Relaxed structures from a DFT study of these cases:
- Cl on Si's site in NiSi (Pnma)
- off-center Cl on Ni's site in NiSi (Pnma)
- an added Cl atom in NiSi (Pnma)
- Cl on Si's site near Si on Ni's site in NiSi (Pnma)

They can include metastable forms and reference structures, such as a clean host or a free molecule. Learned potentials proposed many of the starting structures, and made any amorphous part.

A periodic cell (ClNi96Si96), relaxed in r2SCAN:
193
Lattice="-10.2237 10.0283 0 10.2237 10.0283 0 0 -10.0283 -11.1466" pbc="T T T"
Si 0.911 -5.858 -10.695
Si -4.203 -2.515 -10.667
Si 0.911 -2.499 -10.695
Si 6.026 -2.509 -10.68
Si -9.319 0.838 -10.68
Si -4.188 0.835 -10.663
Si 0.905 0.834 -10.68
Si 6.036 0.837 -10.663
Si -4.197 4.18 -10.68
Si 6.021 4.187 -10.667
Si 0.936 4.142 -10.624
Si 0.936 7.558 -10.624
Ni -2.599 -4.178 -10.086
Ni 2.536 -4.178 -10.138
Ni -7.7 -0.79 -10.051
Ni -2.599 -0.843 -10.087
Ni 2.517 -0.811 -10.122
Ni 7.618 -0.839 -10.078
Ni -7.707 2.482 -10.122
Ni -2.606 2.51 -10.078
Ni 2.524 2.461 -10.051
Ni 7.624 2.515 -10.087
Ni -2.612 5.85 -10.064
Ni 2.511 5.85 -10.091
Ni -0.052 -7.523 -9.421
Ni -0.041 -4.178 -9.437
Ni -5.148 -0.841 -9.398
Ni -0.052 -0.834 -9.421
Ni 5.086 -0.833 -9.411
Ni -5.137 2.504 -9.411
Ni -0.049 2.492 -9.385
Ni 5.076 2.512 -9.398
Ni -5.147 5.85 -9.419
Ni -0.039 5.85 -9.394
Ni 5.065 5.85 -9.403
Ni -0.049 9.207 -9.385
Si 3.488 -2.475 -8.878
Si -6.736 4.147 -8.878
Si -1.648 -5.845 -8.821
Si -1.648 -2.512 -8.821
Si -6.736 0.844 -8.807
Si -1.653 0.831 -8.817
Si 3.488 0.827 -8.807
Si 8.57 0.841 -8.817
Si -1.642 4.179 -8.812
Si 3.466 4.172 -8.822
Si -1.642 7.521 -8.812
Si 3.466 7.528 -8.822
Si 1.716 -4.178 -8.042
Si 1.635 -0.775 -7.951
Si -8.588 2.446 -7.951
Si -3.471 -0.835 -7.894
Si -3.464 2.503 -7.888
Si 1.644 2.509 -7.887
Si 6.753 2.506 -7.894
Si -3.476 5.85 -7.886
Si 1.649 5.85 -7.893
Si 6.748 5.85 -7.891
Si -3.464 9.197 -7.888
Si 1.644 9.191 -7.887
Ni 0.046 -5.868 -7.341
Ni 0.046 -2.489 -7.341
Ni -5.059 0.826 -7.3
Ni 5.165 0.846 -7.3
Ni 0.027 0.859 -7.304
Ni -5.061 4.157 -7.321
Ni 0.041 4.18 -7.3
Ni 5.149 4.182 -7.303
Ni -5.061 7.543 -7.321
Ni 0.041 7.52 -7.3
Ni 5.149 7.518 -7.303
Ni 0.027 10.84 -7.304
Ni 2.652 -2.362 -6.722
Ni -7.571 4.034 -6.722
Ni -2.526 -2.493 -6.623
Ni -2.517 0.838 -6.623
Ni 2.596 0.856 -6.627
Ni -2.522 4.181 -6.62
Ni 2.594 4.176 -6.621
Ni 7.698 4.165 -6.623
Ni -2.522 7.519 -6.62
Ni 2.594 7.523 -6.621
Ni 2.596 10.843 -6.627
Ni -2.517 10.862 -6.623
Si -6.012 5.85 -6.16
Si -1.018 -4.178 -6.105
Si -0.946 -0.817 -6.055
Si -0.946 12.517 -6.055
Si 4.219 -0.809 -6.029
Si -6.005 2.481 -6.029
Si -0.926 2.524 -6.028
Si 4.203 2.513 -6.031
Si -0.918 5.85 -6.036
Si 4.192 5.85 -6.036
Si -0.926 9.176 -6.028
Si 4.203 9.187 -6.031
Ni -8.938 5.85 -5.89
Si 0.932 -2.192 -5.152
Si 0.932 13.892 -5.152
Si -4.197 0.826 -5.107
Si 0.892 0.876 -5.117
Si -4.2 4.169 -5.111
Si 0.915 4.183 -5.106
Si 6.019 4.177 -5.106
Si -4.2 7.53 -5.111
Si 0.915 7.517 -5.106
Si 6.019 7.523 -5.106
Si 0.892 10.824 -5.117
Si -4.197 10.874 -5.107
Ni -2.608 -0.821 -4.515
Ni 2.535 -0.697 -4.518
Ni -2.602 2.512 -4.514
Ni 2.518 2.505 -4.515
Ni -2.598 5.85 -4.523
Ni 2.515 5.85 -4.516
Ni 7.591 5.85 -4.508
Ni -2.602 9.188 -4.514
Ni 2.518 9.195 -4.515
Ni 2.535 12.397 -4.518
Ni -2.608 12.52 -4.515
Si -7.45 5.85 -4.272
Ni -0.199 15.878 -3.978
Ni -5.13 5.85 -3.893
Ni -0.071 -0.778 -3.793
Ni -5.134 2.49 -3.839
Ni -0.044 2.526 -3.83
Ni 5.074 2.516 -3.83
Ni -0.037 5.85 -3.838
Ni 5.07 5.85 -3.837
Ni -5.134 9.209 -3.839
Ni -0.044 9.173 -3.83
Ni 5.074 9.184 -3.83
Ni -0.071 12.477 -3.793
Si -1.66 0.857 -3.238
Si 3.486 0.882 -3.2
Si -1.65 4.187 -3.247
Si 3.471 4.179 -3.249
Si -1.65 7.513 -3.247
Si 3.471 7.521 -3.249
Si 8.569 7.537 -3.247
Si -1.66 10.843 -3.238
Si 3.486 10.818 -3.2
Si -1.654 14.191 -3.247
Si -6.754 3.965 -3.149
Si -6.754 7.735 -3.149
Si -3.466 2.512 -2.312
Si 1.64 2.517 -2.313
Si -3.484 5.85 -2.328
Si 1.644 5.85 -2.322
Si 6.735 5.85 -2.314
Si -8.595 9.229 -2.282
Si -3.466 9.188 -2.312
Si 1.64 9.183 -2.313
Si 6.765 9.185 -2.318
Si -3.459 12.543 -2.318
Si 1.629 12.499 -2.282
Cl 1.194 15.878 -2.243
Ni 0.027 0.867 -1.722
Ni -5.058 4.173 -1.703
Ni 0.036 4.184 -1.738
Ni 5.152 4.169 -1.732
Ni -5.058 7.527 -1.703
Ni 0.036 7.516 -1.738
Ni 5.152 7.53 -1.732
Ni 0.027 10.832 -1.722
Ni 5.175 10.85 -1.717
Ni -5.049 10.878 -1.717
Ni -0.014 14.084 -1.631
Ni -0.014 17.672 -1.631
Ni 2.597 4.183 -1.053
Ni 2.597 7.517 -1.053
Ni -2.528 4.187 -1.048
Ni -2.528 7.512 -1.048
Ni 7.704 7.503 -1.049
Ni -7.551 7.654 -0.954
Ni 2.603 10.843 -1.031
Ni -7.621 10.885 -1.031
Ni -2.521 10.861 -1.045
Ni 7.702 10.867 -1.045
Ni 2.673 14.074 -0.954
Ni -2.519 14.225 -1.049
Si -0.928 2.523 -0.462
Si -6.05 5.85 -0.461
Si -0.924 5.85 -0.47
Si 4.222 5.85 -0.481
Si -0.928 9.177 -0.462
Si 4.21 9.191 -0.458
Si -6.014 12.537 -0.458
Si -6.005 9.232 -0.427
Si 9.289 9.24 -0.421
Si -0.935 12.488 -0.421
Si 4.218 12.496 -0.427
Si -0.947 15.878 -0.397

A periodic cell (ClNi96Si96), relaxed in r2SCAN:
193
Lattice="-10.2237 10.0283 0 10.2237 10.0283 0 0 -10.0283 -11.1466" pbc="T T T"
Si 0.916 -5.85 -10.706
Si -4.202 -2.509 -10.682
Si 0.916 -2.507 -10.706
Si 6.036 -2.503 -10.688
Si -4.189 0.817 -10.687
Si 0.914 0.821 -10.684
Si -9.31 0.85 -10.684
Si 6.035 0.854 -10.687
Si 0.902 4.148 -10.652
Si -4.188 4.175 -10.688
Si 6.022 4.181 -10.682
Si 0.902 7.551 -10.652
Ni -2.601 -4.178 -10.099
Ni 2.536 -4.178 -10.146
Ni -2.598 -0.853 -10.099
Ni -7.706 -0.814 -10.085
Ni 2.528 -0.833 -10.128
Ni 7.621 -0.828 -10.088
Ni -7.695 2.504 -10.128
Ni -2.603 2.5 -10.088
Ni 2.517 2.486 -10.085
Ni 7.626 2.524 -10.099
Ni -2.576 5.85 -10.113
Ni 2.513 5.85 -10.102
Ni -0.049 -7.511 -9.429
Ni -0.035 -4.178 -9.437
Ni -5.153 -0.841 -9.412
Ni -0.049 -0.846 -9.429
Ni 5.088 -0.809 -9.446
Ni -5.136 2.481 -9.446
Ni -0.047 2.481 -9.402
Ni 5.07 2.512 -9.412
Ni -5.131 5.85 -9.425
Ni -0.032 5.85 -9.428
Ni 5.063 5.85 -9.421
Ni -0.047 9.219 -9.402
Si 3.515 -2.483 -8.858
Si -6.709 4.154 -8.858
Si -1.654 -5.841 -8.826
Si -1.654 -2.516 -8.826
Si -6.743 0.84 -8.83
Si -1.648 0.821 -8.831
Si 3.481 0.831 -8.83
Si 8.575 0.85 -8.831
Si -1.63 4.174 -8.844
Si 3.466 4.178 -8.832
Si -1.63 7.526 -8.844
Si 3.466 7.522 -8.832
Si 1.721 -4.178 -8.034
Si 1.637 -0.783 -7.962
Si -8.587 2.455 -7.962
Si -3.477 -0.832 -7.909
Si -3.469 2.496 -7.903
Si 1.645 2.504 -7.903
Si 6.747 2.504 -7.909
Si -3.434 5.85 -7.94
Si 1.638 5.85 -7.897
Si 6.749 5.85 -7.903
Si -3.469 9.204 -7.903
Si 1.645 9.196 -7.903
Ni -4.973 4.121 -7.356
Ni -4.973 7.578 -7.356
Ni 0.015 -5.883 -7.339
Ni 0.015 -2.473 -7.339
Ni -5.063 0.821 -7.316
Ni 0.033 0.845 -7.313
Ni 5.161 0.85 -7.316
Ni 0.041 4.174 -7.317
Ni 5.149 4.188 -7.309
Ni 0.041 7.526 -7.317
Ni 5.149 7.512 -7.309
Ni 0.033 10.855 -7.313
Ni 2.604 -2.33 -6.729
Ni -7.619 4.001 -6.729
Ni -2.542 -2.483 -6.625
Ni -2.517 0.834 -6.632
Ni 2.601 0.851 -6.639
Ni -2.495 4.184 -6.645
Ni 2.598 4.175 -6.634
Ni 7.682 4.155 -6.625
Ni -2.495 7.515 -6.645
Ni 2.598 7.524 -6.634
Ni 2.601 10.849 -6.639
Ni -2.517 10.866 -6.632
Si -1.068 -4.178 -6.103
Si 4.24 -0.83 -6.05
Si -5.984 2.502 -6.05
Si -0.948 -0.817 -6.047
Si -0.913 2.512 -6.043
Si 4.204 2.512 -6.041
Cl -6.045 5.85 -5.98
Si -0.9 5.85 -6.046
Si 4.197 5.85 -6.035
Si -0.913 9.188 -6.043
Si 4.204 9.188 -6.041
Si -0.948 12.516 -6.047
Ni 1.146 -4.178 -5.92
Si 0.926 -2.196 -5.13
Si -4.205 0.827 -5.118
Si 0.907 0.871 -5.126
Si -4.111 4.112 -5.081
Si 0.919 4.181 -5.116
Si 6.018 4.178 -5.104
Si 0.919 7.519 -5.116
Si 6.018 7.522 -5.104
Si -4.111 7.588 -5.081
Si 0.907 10.829 -5.126
Si -4.205 10.872 -5.118
Si 0.926 13.896 -5.13
Ni -2.61 -0.819 -4.511
Ni 2.548 -0.726 -4.523
Ni -2.578 2.477 -4.519
Ni 2.525 2.511 -4.524
Ni -2.6 5.85 -4.539
Ni 2.52 5.85 -4.524
Ni 7.623 5.85 -4.497
Ni -2.578 9.223 -4.519
Ni 2.525 9.188 -4.524
Ni 2.548 12.426 -4.523
Ni -2.61 12.519 -4.511
Si -7.872 5.85 -4.072
Ni -5.105 5.85 -3.85
Ni -0.044 5.85 -3.85
Ni -0.072 -0.759 -3.792
Ni -5.137 2.496 -3.839
Ni -0.035 2.517 -3.842
Ni 5.078 2.515 -3.836
Ni 5.082 5.85 -3.837
Ni -5.137 9.203 -3.839
Ni -0.035 9.182 -3.842
Ni 5.078 9.185 -3.836
Ni -0.072 12.459 -3.792
Ni -0.034 15.878 -3.763
Si -1.645 4.176 -3.264
Si 3.476 4.184 -3.254
Si -1.645 7.523 -3.264
Si 3.476 7.516 -3.254
Si 8.588 7.533 -3.251
Si -1.635 14.195 -3.251
Si -1.655 0.85 -3.226
Si 3.49 0.876 -3.221
Si -6.767 4.032 -3.173
Si -6.767 7.667 -3.173
Si -1.655 10.85 -3.226
Si 3.49 10.823 -3.221
Si -3.465 2.514 -2.32
Si 1.643 2.52 -2.324
Si -3.477 5.85 -2.339
Si 1.641 5.85 -2.331
Si 6.761 5.85 -2.309
Si -8.578 9.237 -2.309
Si -3.465 9.186 -2.32
Si 1.643 9.18 -2.324
Si 6.763 9.192 -2.315
Si -3.461 12.536 -2.315
Si 1.646 12.491 -2.309
Si 1.436 15.878 -1.926
Ni 0.038 0.859 -1.724
Ni -5.072 4.172 -1.72
Ni 0.037 4.185 -1.749
Ni 5.162 4.181 -1.741
Ni -5.072 7.527 -1.72
Ni 0.037 7.515 -1.749
Ni 5.162 7.519 -1.741
Ni 0.038 10.841 -1.724
Ni -5.055 10.868 -1.73
Ni 5.169 10.86 -1.73
Ni 0.012 14.119 -1.704
Ni 0.012 17.638 -1.704
Ni -2.526 4.194 -1.065
Ni 2.603 4.184 -1.065
Ni -2.526 7.506 -1.065
Ni 2.603 7.515 -1.065
Ni 7.715 7.524 -1.051
Ni -2.508 14.204 -1.051
Ni -7.629 7.583 -0.993
Ni -2.515 10.849 -1.047
Ni 2.603 10.839 -1.044
Ni -7.621 10.889 -1.044
Ni 7.708 10.879 -1.047
Ni 2.595 14.145 -0.993
Si -0.92 2.527 -0.47
Si -6.034 5.85 -0.475
Si -0.916 5.85 -0.475
Si 4.227 5.85 -0.475
Si -0.92 9.173 -0.47
Si 4.217 9.187 -0.479
Si -6.007 12.541 -0.479
Si -0.905 15.878 -0.486
Si -6.017 9.217 -0.449
Si 9.295 9.235 -0.437
Si -0.929 12.493 -0.437
Si 4.207 12.511 -0.449

A periodic cell (ClNi95Si96), relaxed in r2SCAN:
192
Lattice="-10.2237 10.0283 0 10.2237 10.0283 0 0 -10.0283 -11.1466" pbc="T T T"
Si 0.892 -5.848 -10.676
Si -4.197 -2.507 -10.677
Si 0.885 -2.507 -10.677
Si -9.313 0.829 -10.685
Si -4.201 0.845 -10.684
Si 0.892 0.834 -10.676
Si 6.025 0.832 -10.714
Si -4.199 4.182 -10.714
Si 0.911 4.185 -10.685
Si 6.022 4.169 -10.684
Si 0.909 7.521 -10.694
Ni -2.604 -4.187 -10.092
Ni 2.486 -4.179 -10.062
Ni -7.707 -0.836 -10.094
Ni -2.604 -0.827 -10.092
Ni 2.486 -0.835 -10.062
Ni 7.66 -0.758 -10.062
Ni -7.714 2.495 -10.097
Ni -2.591 2.515 -10.097
Ni 2.509 2.519 -10.097
Ni 7.632 2.499 -10.097
Ni -2.564 5.772 -10.062
Ni 2.516 5.85 -10.094
Si 6.252 -2.507 -10.007
Ni -0.035 -7.523 -9.412
Ni -0.053 -4.178 -9.404
Ni -5.152 -0.829 -9.416
Ni -0.053 -0.837 -9.404
Ni 5.047 -0.742 -9.362
Ni -5.153 2.523 -9.424
Ni -0.035 2.509 -9.412
Ni 5.07 2.491 -9.424
Ni -5.177 5.756 -9.362
Ni 5.072 5.843 -9.416
Ni -0.033 5.852 -9.408
Ni -0.033 9.19 -9.408
Si -1.644 -5.857 -8.828
Si -1.657 -2.507 -8.826
Si 3.461 -2.507 -8.82
Si -6.756 0.838 -8.831
Si -1.644 0.842 -8.828
Si 3.435 0.864 -8.798
Si 8.601 0.865 -8.786
Si -1.622 4.149 -8.786
Si -6.788 4.15 -8.798
Si 3.468 4.176 -8.831
Si -1.608 7.521 -8.819
Si 3.477 7.521 -8.824
Si 1.626 -4.179 -7.877
Si -3.476 -0.832 -7.893
Si 1.626 -0.835 -7.877
Si -8.582 2.503 -7.893
Si -3.467 2.511 -7.903
Si 1.642 2.512 -7.893
Si 6.756 2.504 -7.903
Si 6.748 5.846 -7.893
Si 1.649 5.855 -7.893
Si 1.649 9.188 -7.893
Si -3.466 5.805 -7.846
Si -3.466 9.237 -7.846
Ni 0.037 -5.859 -7.308
Ni 0.031 -2.507 -7.315
Ni 0.037 0.845 -7.308
Ni -5.074 0.852 -7.331
Ni 5.143 0.855 -7.295
Ni -5.081 4.16 -7.295
Ni 0.055 4.181 -7.294
Ni 5.15 4.162 -7.331
Ni -5.059 7.521 -7.331
Ni 0.048 7.521 -7.291
Ni 5.152 7.521 -7.303
Ni 0.055 10.861 -7.294
Ni -2.532 -2.507 -6.623
Ni 2.603 -2.507 -6.626
Ni -2.51 0.845 -6.64
Ni 2.587 0.834 -6.618
Ni -7.636 4.18 -6.618
Ni -2.503 4.162 -6.6
Ni 2.594 4.181 -6.63
Ni 7.714 4.169 -6.64
Ni -2.514 7.521 -6.63
Ni 2.607 7.521 -6.624
Ni -2.503 10.881 -6.6
Ni 2.594 10.862 -6.63
Si -0.908 -4.18 -6.055
Si -0.908 -0.834 -6.055
Si 4.202 5.834 -6.052
Si 4.202 9.208 -6.052
Si 4.202 -0.835 -6.043
Si -6.037 2.503 -6.036
Si -0.906 2.509 -6.035
Si 4.186 2.511 -6.036
Si -6.021 5.85 -6.043
Si -0.904 5.851 -6.024
Si -0.904 9.191 -6.024
Si -0.906 12.534 -6.035
Si 0.915 -2.507 -5.125
Si 0.906 0.826 -5.105
Si -4.195 0.868 -5.149
Si 6.029 4.146 -5.149
Si -4.205 4.172 -5.104
Si 0.927 4.192 -5.099
Si -4.192 7.521 -5.113
Si 0.929 7.521 -5.102
Si 6 7.521 -5.09
Si -4.205 10.87 -5.104
Si 0.927 10.851 -5.099
Si 0.906 14.216 -5.105
Ni -2.594 -0.83 -4.566
Ni 7.63 5.844 -4.566
Ni 2.519 -0.84 -4.524
Ni -2.59 2.525 -4.523
Ni 2.508 2.498 -4.522
Ni -2.595 5.85 -4.519
Ni -7.705 5.855 -4.524
Ni 2.525 5.871 -4.519
Ni -2.595 9.193 -4.519
Ni 2.525 9.171 -4.519
Ni -2.59 12.517 -4.523
Ni 2.508 12.544 -4.522
Ni 5.073 5.794 -3.889
Ni 5.073 9.249 -3.889
Ni -0.046 -0.858 -3.846
Ni -5.158 2.502 -3.84
Ni -0.041 2.516 -3.846
Ni 5.065 2.513 -3.84
Ni -5.149 5.855 -3.846
Ni -0.031 5.861 -3.829
Ni -5.149 9.187 -3.846
Ni -0.031 9.181 -3.829
Ni -0.041 12.527 -3.846
Ni -0.046 15.9 -3.846
Si 3.472 0.83 -3.257
Si -1.609 0.858 -3.284
Si -6.751 4.184 -3.257
Si 3.456 4.187 -3.258
Si -6.754 7.521 -3.25
Si 8.544 7.521 -3.251
Si 3.456 10.856 -3.258
Si -1.609 14.185 -3.284
Si -1.637 4.19 -3.248
Si -1.642 7.521 -3.245
Si 3.557 7.521 -3.207
Si -1.637 10.853 -3.248
Si 6.831 5.691 -2.443
Si 6.831 9.351 -2.443
Si -3.48 2.514 -2.33
Si 1.627 2.482 -2.342
Si -3.469 5.851 -2.323
Si 1.661 5.854 -2.318
Si -8.581 9.188 -2.328
Si -3.469 9.192 -2.323
Si 1.661 9.188 -2.318
Si -3.48 12.528 -2.33
Si 1.627 12.561 -2.342
Si 1.643 15.883 -2.328
Ni 0.043 0.822 -1.738
Ni -5.075 4.191 -1.737
Ni 0.036 4.185 -1.734
Ni 5.144 4.201 -1.749
Ni -5.074 7.521 -1.733
Ni 0.036 7.521 -1.724
Ni 5.144 10.842 -1.749
Ni -5.075 10.851 -1.737
Ni 0.036 10.857 -1.734
Ni 0.043 14.221 -1.738
Ni 0.045 17.55 -1.74
Ni 2.548 4.113 -1.055
Ni -2.522 4.169 -1.053
Ni -7.623 7.521 -1.055
Ni -2.518 7.521 -1.05
Ni 7.71 7.521 -1.079
Ni -7.627 10.867 -1.057
Ni -2.522 10.873 -1.053
Ni 2.548 10.929 -1.055
Ni 7.73 10.898 -1.05
Ni -2.494 14.173 -1.05
Ni 2.596 14.203 -1.057
Ni 2.575 7.521 -1.042
Cl 5.526 7.521 -1.036
Si -0.9 2.509 -0.466
Si -0.925 5.847 -0.462
Si -6.027 5.854 -0.462
Si -6.027 9.189 -0.462
Si -0.925 9.196 -0.462
Si 9.311 9.191 -0.462
Si -6.021 12.533 -0.473
Si -0.9 12.533 -0.466
Si 4.202 12.538 -0.473
Si -0.913 15.879 -0.462
Si 4.081 5.712 -0.427
Si 4.081 9.331 -0.427

A periodic cell (ClNi95Si96), relaxed in r2SCAN:
192
Lattice="-10.2237 10.0283 0 10.2237 10.0283 0 0 -10.0283 -11.1466" pbc="T T T"
Si 0.902 -5.866 -10.671
Si -4.199 -2.503 -10.681
Si 0.909 -2.511 -10.677
Si -9.302 0.841 -10.678
Si -4.202 0.835 -10.687
Si 0.919 0.829 -10.677
Si 6.03 0.849 -10.69
Si -4.166 4.12 -10.672
Si 0.91 4.186 -10.686
Si 6.02 4.178 -10.682
Si 0.903 7.521 -10.697
Si 6.109 -2.478 -10.517
Ni -2.606 -4.181 -10.092
Ni 2.504 -0.865 -10.073
Ni -7.711 -0.838 -10.099
Ni -2.597 -0.834 -10.095
Ni 7.633 -0.804 -10.107
Ni -7.707 2.525 -10.082
Ni -2.584 2.486 -10.095
Ni 2.517 2.509 -10.096
Ni 7.626 2.518 -10.09
Ni -2.625 5.83 -10.12
Ni 2.515 5.853 -10.102
Ni 2.456 -4.207 -9.887
Ni -0.045 -7.533 -9.399
Ni -0.052 -4.182 -9.406
Ni -5.154 -0.83 -9.412
Ni -0.037 -0.835 -9.406
Ni 5.061 -0.817 -9.395
Ni -5.152 2.497 -9.399
Ni -0.034 2.509 -9.417
Ni 5.068 2.504 -9.417
Ni -5.109 5.822 -9.357
Ni -0.057 5.857 -9.425
Ni 5.071 5.853 -9.414
Ni -0.047 9.193 -9.424
Si -1.641 -5.848 -8.817
Si -1.637 -2.508 -8.83
Si 3.461 -2.509 -8.752
Si -6.759 0.84 -8.828
Si -1.632 0.829 -8.824
Si 3.455 0.837 -8.82
Si 8.58 0.846 -8.819
Si -1.648 4.174 -8.835
Si 3.472 4.184 -8.831
Si -1.656 7.521 -8.842
Si 3.469 7.522 -8.83
Si -6.757 4.149 -8.741
Si -3.464 -0.835 -7.902
Si 1.64 -0.838 -7.879
Si -8.583 2.501 -7.885
Si -3.459 2.5 -7.901
Si 1.645 2.518 -7.9
Si 6.747 2.514 -7.893
Si -3.476 5.843 -7.875
Si 1.639 5.859 -7.912
Si 6.755 5.853 -7.899
Si -3.465 9.199 -7.896
Si 1.637 9.19 -7.908
Si 1.617 -4.19 -7.81
Ni 0.031 -5.863 -7.292
Ni 0.039 -2.51 -7.3
Ni -5.069 0.833 -7.314
Ni 0.049 0.849 -7.314
Ni 5.15 0.834 -7.318
Ni -5.059 4.147 -7.275
Ni 0.04 4.192 -7.325
Ni 5.15 4.189 -7.305
Ni -5.063 7.542 -7.282
Ni 0.032 7.521 -7.321
Ni 5.152 7.526 -7.308
Ni 0.039 10.859 -7.312
Ni -2.504 -2.507 -6.633
Ni 2.596 -2.495 -6.586
Ni -2.501 0.838 -6.636
Ni 2.593 0.842 -6.63
Ni -7.631 4.153 -6.579
Ni -2.514 4.176 -6.632
Ni 2.601 4.189 -6.636
Ni 7.702 4.184 -6.621
Ni -2.517 7.522 -6.637
Ni 2.595 7.527 -6.633
Ni -2.512 10.865 -6.634
Ni 2.591 10.855 -6.63
Si -0.889 -0.828 -6.056
Si -0.91 2.52 -6.055
Si 4.202 2.503 -6.058
Si -0.911 -4.183 -6.035
Si 4.197 -0.822 -6.026
Si -6.026 2.488 -6.024
Si -6.022 5.846 -6.044
Si -0.92 5.852 -6.05
Si 4.211 5.858 -6.035
Si -0.918 9.189 -6.048
Si 4.211 9.204 -6.048
Si -0.921 12.528 -6.038
Si 0.911 -2.505 -5.095
Si 0.914 0.845 -5.119
Si -4.184 0.858 -5.133
Si -4.195 4.177 -5.1
Si 0.916 4.187 -5.135
Si 6.018 4.175 -5.105
Si -4.194 7.527 -5.102
Si 0.912 7.523 -5.128
Si 6.039 7.531 -5.135
Si -4.192 10.845 -5.131
Si 0.899 10.867 -5.125
Si 0.903 14.198 -5.092
Ni -2.566 -0.811 -4.561
Ni 2.515 9.236 -4.556
Ni 2.515 -0.827 -4.515
Ni -2.585 2.528 -4.529
Ni 2.52 2.499 -4.545
Ni -7.703 5.846 -4.516
Ni 2.527 5.829 -4.535
Ni -2.599 5.854 -4.528
Ni 7.621 5.85 -4.524
Ni -2.592 9.185 -4.524
Ni -2.598 12.524 -4.526
Ni 2.513 12.528 -4.512
Ni -0.031 2.538 -3.857
Ni 5.082 2.47 -3.878
Ni -0.049 5.853 -3.864
Ni -0.05 9.186 -3.856
Ni -0.027 -0.824 -3.845
Ni -5.147 2.504 -3.834
Ni -5.154 5.854 -3.842
Ni 5.077 5.884 -3.791
Ni -5.152 9.196 -3.835
Ni 5.112 9.206 -3.849
Ni -0.043 12.519 -3.837
Ni -0.037 15.878 -3.837
Si 3.472 0.838 -3.251
Si -1.584 0.887 -3.289
Si 3.507 4.14 -3.281
Si -6.755 4.175 -3.252
Si -6.758 7.524 -3.254
Si 8.593 7.525 -3.279
Si 3.395 7.554 -3.349
Si -1.642 10.85 -3.252
Si -1.62 14.184 -3.271
Si -1.644 4.194 -3.248
Si -1.646 7.515 -3.25
Si 3.478 10.873 -3.248
Si 1.638 2.48 -2.356
Si 6.818 5.744 -2.353
Si 1.613 5.835 -2.367
Si 1.62 9.238 -2.365
Si 6.908 9.369 -2.426
Si -3.471 2.528 -2.331
Si -3.473 5.853 -2.325
Si -8.581 9.196 -2.32
Si -3.47 9.188 -2.326
Si -3.465 12.493 -2.341
Si 1.638 12.532 -2.318
Si 1.642 15.878 -2.32
Si 5.315 7.715 -1.903
Ni 5.233 4.072 -1.782
Ni 0.05 0.851 -1.731
Ni -5.078 4.184 -1.734
Ni 0.036 4.201 -1.729
Ni -5.079 7.523 -1.733
Ni 0.032 7.498 -1.73
Ni -5.072 10.854 -1.735
Ni 0.036 10.855 -1.731
Ni 5.164 10.855 -1.732
Ni 0.039 14.209 -1.734
Ni 0.032 17.555 -1.743
Ni 2.539 7.626 -1.163
Ni 2.558 4.077 -1.131
Ni -2.522 4.182 -1.051
Ni -7.627 7.523 -1.056
Ni -2.523 7.523 -1.052
Ni 7.614 7.547 -1.118
Ni -2.51 10.847 -1.051
Ni -7.628 10.862 -1.053
Ni 2.595 10.86 -1.054
Ni -2.499 14.163 -1.055
Ni 2.596 14.205 -1.054
Ni 7.733 10.926 -1.045
Si -6.026 5.854 -0.465
Cl 3.847 5.857 -0.469
Si -6.028 9.192 -0.462
Si -0.907 9.18 -0.456
Si 9.307 9.198 -0.48
Si -6.018 12.533 -0.459
Si -0.899 12.525 -0.461
Si 4.197 12.533 -0.469
Si -0.934 15.891 -0.482
Si -0.895 2.529 -0.448
Si -0.924 5.85 -0.447
Si 4.19 9.215 -0.405
